DFT results

interface between Sn (100) and TaB (111) by r²SCAN+rVV10 => work of separation 2.23 J/m², work of adhesion (at most twice the metal's surface energy) 1.19 J/m², contact angle 0 degrees, spacing 2.07 Å
CaMg2N2 (0001) [P-3m1] covered by Ag (111) [Fm-3m] by r²SCAN+rVV10 (remark: this method failed a lab check: work of separation) => work of separation 1.06 J/m²
YScO3 (001) [Pnma] covered by NbB (010) [Cmcm] by r²SCAN+rVV10 (remark: this method failed a lab check: work of separation) => work of separation 2.64 J/m²
Y2SiO5 (20-1) [C2/c] covered by SiC2N4 (110) [Pn-3m] by r²SCAN+rVV10 => work of separation 0.81 J/m², shortest distance across 1.60 Å, interface dipole -0.01 eV
Pm-3m YZn(110) on C2/c GdNbO4(010) by r²SCAN+rVV10 (remark: this method failed a lab check: work of separation) => work of separation 1.48 J/m²
Te2O5 (001) [P2_1] covered by NiGe (001) [Pnma] by r²SCAN+rVV10 (remark: this method failed a lab check: work of separation) => work of separation 0.94 J/m²
YSi2 (001) [I4_1/amd] covered by YB4 (110) [P4/mbm] by r²SCAN+rVV10 => work of separation 2.56 J/m², shortest distance across 2.09 Å, contact potential -1.52 eV
interface between Li (110) and B-terminated ReB2 (0001) by r²SCAN+rVV10 => work of separation 2.76 J/m², work of adhesion (at most twice the metal's surface energy) 1.10 J/m², contact angle 0 degrees, spacing 1.58 Å